DFT results

At the HSE06 hybrid DFT level, Sr2Sc2(B2O5)(BO3)2 (P-1) shows a calculated VBM–CBM gap of 6.5 eV.
According to r²SCAN+rVV10, NbBS (P-3m1) has a B quadrupolar coupling constant CQ (absolute value) of 0.256 MHz, a maximum boron nuclear quadrupole resonance (NQR) frequency of 0.128 MHz, an electric field gradient Vzz at S of -3.86 ×10²¹ V/m², a S quadrupolar asymmetry parameter ηQ of 0.00, a S quadrupolar coupling constant CQ (absolute value) of 6.48 MHz and a maximum sulfur nuclear quadrupole resonance (NQR) frequency of 3.24 MHz.
At the r²SCAN+rVV10 level, La1 Li3 Te3 (R3̄, rhombohedral) shows an electron effective mass mn* (density of states) of 3.1 m₀, an effective conduction band density of states (300 K) of 1.4e+20 cm⁻³, a spacing of the two lowest CBs of 0.09 eV, a hole effective mass of 0.89 m₀, a DOS effective mass m*_DOS (holes) of 1.2 m₀ and an effective density of states in the valence band at room temperature of 3.5e+19 cm⁻³.
At the r2SCAN meta-GGA level, Co1 Ga3 Nd8 (P6₃mc, hexagonal) shows a bulk modulus B0 of 46 GPa.
At the r2SCAN meta-GGA level, CaAu2Ga2 (I4/mmm) shows a mean Ca Bader volume of 14.7 Å³, a mean Au Bader volume of 25.8 Å³ and a mean Ga Bader volume of 17.9 Å³.
According to r2SCAN meta-GGA, La1 Ni2 (C2/m, monoclinic) has an interband ε2 at 3 eV of 15 and an interband ε2 at 5 eV of 6.6.
At the r2SCAN meta-GGA level, La6CuAg (I4/mmm) shows a mean La Bader volume of 33.1 Å³, a mean Cu Bader volume of 27.9 Å³ and a mean Ag Bader volume of 31.0 Å³.
At the r2SCAN meta-GGA level, Pd2 Sn3 Sr3 (C2/m, monoclinic) shows a density of electronic states at εF of 0.51 per eV per atom.
At the r2SCAN meta-GGA level, Au7P10I (P-31m) shows a ratio of bulk modulus to shear modulus of 2.27, a longitudinal sound velocity vL of 4.28 km/s, a transverse wave speed cT of 2.25 km/s, a Debye-averaged speed of sound of 2.52 km/s, a Debye temperature TD of 272 K and a κ_min of 0.64 W m⁻¹ K⁻¹.
At the r²SCAN+rVV10 shifted to the HSE06 gap level, C₁₀H₂₀CuN₂O₆ (P2₁/c, monoclinic) shows a direct absorption onset at α = 1 μm⁻¹ of 5.74 eV, a calculated offset of the absorption onset above the band gap of 1.46 eV, a direct absorption onset at α = 10 μm⁻¹ of 6.48 eV, a direct absorption coefficient at 589 nm of 0.00 per μm and a limiting efficiency of a 0.5-micrometre-thick solar cell based on the direct absorption spectrum of 0.0 %.
According to r²SCAN+rVV10, Cu1 Gd2 Rb1 Te4 (Cmcm, orthorhombic) has a closest Cu–Te contact distance of 2.62 angstrom, a closest Gd–Te contact distance of 3.04 angstrom and a closest Rb–Te contact distance of 3.49 angstrom.
According to r2SCAN meta-GGA, Ti8Ni3Pd (P4/mmm) has a titanium 3d occupation number per atom of 2.9, a Ti 3d-band center vs. EF (occupied states) of -1.56 eV, a nickel 3d occupation number per atom of 8.8, a Ni 3d-band center vs. EF (occupied states) of -2.49 eV, a palladium 4d occupation number per atom of 9.2 and a Pd 4d-band center vs. EF (occupied states) of -4.02 eV.
According to r²SCAN+U, Sr2YBiCu2O7 (Ima2) has a closest Cu–O contact distance of 1.91 angstrom, a closest Bi–O contact distance of 2.16 angstrom, a closest Y–O contact distance of 2.38 angstrom and a closest Sr–O contact distance of 2.66 angstrom.
At the r²SCAN+U+rVV10 level, Fe1 O8 S2 (C2/m, monoclinic) shows a density of electronic states at εF of 0.15 per eV per atom.
According to r2SCAN meta-GGA, Ag1 In1 Sc1 Zr1 (F4̄3m, cubic) has an average volume per atom of 21 Å³/atom.
According to r2SCAN meta-GGA, Ca2 Rh2 Sn1 (Immm, orthorhombic) has a volume-normalized absorption cross section of a small nanosphere in water (400–700 nm) of 19 μm²/μm³ and a volume-normalized absorption cross section of a small nanosphere in water (700–1350 nm) of 7.0 μm²/μm³.